Calculations on antifluorite Ir₂P (r2SCAN-relaxed structure) with r2SCAN + Boltzmann transport with a constant relaxation time (remark: this method missed its lab check on Hall coefficients for a constant mean free path; the lattice has imaginary phonons at 295 K in one or more functionals) yield an ordinary Hall effect (OHE) coefficient at 295 K (weak field, negative for electrons) of 1.55 ×10⁻¹⁰ m³/C.